Computed values

Task: estimate the r2SCAN result for NbTi₅C₃ in C2/m, No. 12.
Answer: mass per unit volume 5.05 g/cm3, E_compound − E_competing phases 50 meV per atom, E_coh per atom 6.56 eV atom⁻¹ and electronic DOS g(EF) 0.48 per eV per atom

Task: estimate the the RPA on formation and cohesion (on r2SCAN's orbitals) result for HgSbP in I212121.
Answer: RPA cohesive energy 2.05 eV atom⁻¹ and RPA energy of formation ΔEf 0.112 eV atom⁻¹

Experimentally, PdTe (P63/mmc) has a formation enthalpy of -0.2 eV/atom (298 K).
Task: estimate the r2SCAN result for kotulskite (palladium monotelluride).
Answer: heat of formation -0.35 eV atom⁻¹

Task: estimate the r2SCAN result for the (101) surface of AgHg2GaS4 in I-42m.
Answer: surface energy γ 0.29 J m-2